{"compound": "β-Si3N4(0001) with 6.0 OH and 6.0 NH per nm²", "system": "reaction aniline → NHPh* + H* (by N-H scission, opening one of the surface's Si-N bonds), 1.50 nm² cell, gas at 10 Pa", "method": "transition-state theory on optB88-vdW//r2SCAN+rVV10", "remark": "r2SCAN+rVV10 missed its lab check on sticking probabilities; the slab has a lower form; with estimated vibrations", "log10 of the rate constant from the adsorbed state in s⁻¹ at 250 °C": -14.8}
{"compound": "clean (110) surface of molybdenum", "system": "reaction AlEt3 → C6H14Al* + H* (by C-H scission; AlEt3 = triethylaluminium) at a full inhibitor layer of aniline (bound by aniline → C6H6N* + ½ H2; 2.6 per nm²), lateral cell area 1.54 nm², under 10 Pa of gas", "method": "transition-state theory on rev-vdW-DF2//r2SCAN+rVV10", "remark": "not checked against measurements; with estimated vibrations", "log10 of the rate constant from the adsorbed state in s⁻¹ at 250 °C": -6.5}
{"compound": "amorphous SiO2 with 4.1 OH per nm²", "system": "reaction O-[C4H12NSi]* + MoO2Br2 → O-MoOBr2(O[C4H12NSi])* at a full inhibitor layer of bis(dimethylamino)dimethylsilane (bound by SiMe2(NMe2)2 + H* → SiC4H12N* + C2H7N; 2.1 per nm²), less one molecule per cell,, 1.45 nm² cell, gas at 10 Pa", "method": "transition-state theory on optB88-vdW//r2SCAN+rVV10", "remark": "not checked against measurements; an unconfirmed saddle; one patch of a glass that a learned potential made; the reference layer relaxed to a lower form; the slab has a lower form; with estimated vibrations", "log10 of the rate constant from the adsorbed state in s⁻¹ at 400 °C": 0.5}
{"compound": "model native oxide of Cu: Cu2O(100), bridging OH coverage 5.6 per nm²", "system": "reaction Hf(NMe2)4 → Hf(NMe2)3* + NMe2* (Hf(NMe2)4 = tetrakis(dimethylamido)hafnium) at a full inhibitor layer of bis(dimethylamino)dimethylsilane (bound by SiMe2(NMe2)2 + H* → SiC4H12N* + C2H7N; 1.4 per nm²), less one molecule per cell,, lateral cell area 1.43 nm², under 10 Pa of gas", "method": "transition-state theory on optB88-vdW//r2SCAN+rVV10", "remark": "not checked against measurements; from a constrained structure, not a true saddle; with estimated vibrations", "log10 of the rate constant from the adsorbed state in s⁻¹ at 250 °C": 6.8}
{"compound": "clean (0001) surface of ruthenium", "system": "reaction [C2H5O]* + RuCp2 → C5H5* + [C2H5O]Ru(C5H5) (RuCp2 = bis(cyclopentadienyl)ruthenium) at a full inhibitor layer of ethanol (bound by EtOH → C2H5O* + ½ H2; 5.7 per nm²), less one molecule per cell,, lateral cell area 1.57 nm², under 10 Pa of gas", "method": "transition-state theory on optB88-vdW//r2SCAN+rVV10", "remark": "not checked against measurements; a lower path may exist; an inhibitor lifts off the surface, over an unknown barrier; from a constrained structure, not a true saddle; with estimated vibrations", "log10 of the rate constant from the adsorbed state in s⁻¹ at 250 °C": -6.5}
{"compound": "amorphous TiO2 with 4.1 OH per nm²", "system": "reaction C3H9Si* + H2O → C3H10OSi + H* at a full inhibitor layer of (dimethylamino)trimethylsilane (bound by SiMe3(NMe2) + H* → SiC3H9* + C2H7N; 3.4 per nm²), 1.46 nm² cell, gas at 10 Pa", "method": "transition-state theory on rev-vdW-DF2//r2SCAN+rVV10", "remark": "r2SCAN+rVV10 missed its lab check on layers' densities and losses; one patch of a glass that a learned potential made; with estimated vibrations", "log10 of the rate constant from the adsorbed state in s⁻¹ at 250 °C": 0.5}
{"compound": "amorphous Al2O3 surface with an OH density of 7.2 nm⁻²", "system": "reaction O-H* + MoCl5 → O-MoCl4* + HCl at a full inhibitor layer of 1-octanethiol (bound by OctSH + OH* → C8H17S* + H2O; 4.5 per nm²), lateral cell area 1.11 nm², under 10 Pa of gas", "method": "transition-state theory on optB88-vdW//r2SCAN+rVV10", "remark": "not checked against measurements; a higher saddle may lie on the way; from a constrained structure, not a true saddle; one patch of a glass that a learned potential made; the slab has a lower form; with estimated vibrations", "log10 of the rate constant from the adsorbed state in s⁻¹ at 400 °C": -9.2}
{"compound": "bare TiN(100) surface", "system": "reaction SiH3(NSi2H6) → SiH3* + NSi2H6*, lateral cell area 1.16 nm², under 10 Pa of gas", "method": "transition-state theory on rev-vdW-DF2//r2SCAN+rVV10", "remark": "this method missed its lab check on sticking probabilities; from a constrained structure, not a true saddle; with estimated vibrations", "log10 of the rate constant from the adsorbed state in s⁻¹ at 250 °C": 12.9}
{"compound": "amorphous HfO2 surface with an OH density of 6.7 nm⁻²", "system": "reaction SiMe3Cl → SiMe3* + Cl* (SiMe3Cl = chlorotrimethylsilane), lateral cell area 1.19 nm², under 10 Pa of gas", "method": "transition-state theory on HSE06-D3(BJ)//r2SCAN+rVV10", "remark": "r2SCAN+rVV10 missed its lab check on sticking probabilities; a lower path may exist; one patch of a glass that a learned potential made; with estimated vibrations", "log10 of the rate constant from the adsorbed state in s⁻¹ at 250 °C": 1.6}
{"compound": "clean TiSi2(001) with the C54 structure", "system": "reaction HfCl4 → HfCl3* + Cl* at a full inhibitor layer of aniline (bound by aniline → C6H6N* + H*; 4.5 per nm²), less one molecule per cell,, lateral cell area 1.57 nm², under 10 Pa of gas", "method": "transition-state theory on rev-vdW-DF2//r2SCAN+rVV10", "remark": "not checked against measurements; from a constrained structure, not a true saddle; the inhibitors move aside, over an unknown barrier; the slab has a lower form; the top may be a constrained point on the way into the layer; with estimated vibrations", "log10 of the rate constant from the adsorbed state in s⁻¹ at 250 °C": 6.8}
{"compound": "clean (110) surface of tungsten", "system": "reaction [C2H5O]* + Hf(NEtMe)4 → NEtMe* + [C2H5O]Hf(NEtMe)3 (Hf(NEtMe)4 = tetrakis(ethylmethylamido)hafnium) at a full inhibitor layer of ethanol (bound by EtOH → C2H5O* + ½ H2; 6.7 per nm²), lateral cell area 1.48 nm², under 10 Pa of gas", "method": "transition-state theory on optB88-vdW//r2SCAN+rVV10", "remark": "not checked against measurements; a structure isn't fully relaxed; an inhibitor lifts off the surface, over an unknown barrier; from a constrained structure, not a true saddle; with estimated vibrations", "log10 of the rate constant from the adsorbed state in s⁻¹ at 250 °C": -37.3}
{"compound": "amorphous Ta2O5 surface with an OH density of 4.7 nm⁻²", "system": "reaction O-H* + Ru(tmm)(CO)3 → O-Ru(CO)3(tmm·H)* (Ru(tmm)(CO)3 = tricarbonyl(trimethylenemethane)ruthenium) at a full inhibitor layer of (dimethylamino)trimethylsilane (bound by SiMe3(NMe2) + H* → SiC3H9* + C2H7N; 3.9 per nm²), less one molecule per cell,, lateral cell area 1.27 nm², under 10 Pa of gas", "method": "transition-state theory on rev-vdW-DF2//r2SCAN+rVV10", "remark": "not checked against measurements; one patch of a glass that a learned potential made; the slab has a lower form; with estimated vibrations", "log10 of the rate constant from the adsorbed state in s⁻¹ at 250 °C": -5.0}
{"compound": "wurtzite CoO(0001) with 5.7 bridging OH per nm² (a model of native cobalt oxide)", "system": "reaction Ru(dmbd)(CO)3 → C9H9O3Ru* + H* (by C-H scission; Ru(dmbd)(CO)3 = tricarbonyl(2,3-dimethylbutadiene)ruthenium), lateral cell area 1.40 nm², under 10 Pa of gas", "method": "transition-state theory on HSE06-D3(BJ)//r2SCAN+rVV10", "remark": "r2SCAN+rVV10 missed its lab check on sticking probabilities; a lower path may exist; with estimated vibrations", "log10 of the rate constant from the adsorbed state in s⁻¹ at 250 °C": 2.1}
{"compound": "clean (111) surface of copper", "system": "reaction Hf(NMe2)4 → Hf(NMe2)3* + NMe2* (Hf(NMe2)4 = tetrakis(dimethylamido)hafnium) at a full inhibitor layer of hexafluoroacetylacetone (enol) (bound by Hhfac → C5HO2F6* + ½ H2; 2.7 per nm²), less one molecule per cell,, lateral cell area 1.48 nm², under 10 Pa of gas", "method": "transition-state theory on optB88-vdW//r2SCAN+rVV10", "remark": "not checked against measurements; the inhibitors move aside, over an unknown barrier; with estimated vibrations", "log10 of the rate constant from the adsorbed state in s⁻¹ at 250 °C": -7.9}
{"compound": "Si(100)-(2×1), with one H on each dimer atom", "system": "reaction Si-H* + MoO2Br2 → Si-Br* + MoHO2Br, 1.18 nm² cell, gas at 10 Pa", "method": "transition-state theory on optB88-vdW//r2SCAN+rVV10", "remark": "r2SCAN+rVV10 missed its lab check on sticking probabilities; with estimated vibrations", "log10 of the rate constant from the adsorbed state in s⁻¹ at 250 °C": 2.5}
{"compound": "amorphous WO3 with 4.1 OH per nm² (a model of tungsten's native oxide)", "system": "reaction MoCl5 → MoCl4* + Cl* at a full inhibitor layer of butanethiol (bound by BuSH + OH* → C4H9S* + H2O; 4.1 per nm²), 1.46 nm² cell, gas at 10 Pa", "method": "transition-state theory on rev-vdW-DF2//r2SCAN+rVV10", "remark": "not checked against measurements; from a constrained structure, not a true saddle; one patch of a glass that a learned potential made; with estimated vibrations", "log10 of the rate constant from the adsorbed state in s⁻¹ at 400 °C": 12.9}